Computed values

Q: What does HSE06 give for HfSiW [Pnma]?
A: The volume is 16.4 Å³ per atom.